An N atom (in C4H12NOSi; bonded to 2 C and Si; accepting an H bond from O) of the adsorbed product of the step O-SiMe2(NMe2)* + N2O → O-SiMe(NMe2)(OMe)* + N2 (earlier: SiMe2(NMe2)2 binds at O-H and loses NMe2 as HNMe2) on low-cristobalite SiO₂ (101) facet terminated by single silanols at 4.9/nm² (surface coverage 0.61 nm⁻²) was studied in PBEsol ΔSCF on r²SCAN+rVV10 geometries (remark: not checked against measurements; the product may have lower forms), where its N 1s core-level shift with respect to N bound to 2 C and Si in gaseous bis(dimethylamino)dimethylsilane equals 1.01 eV.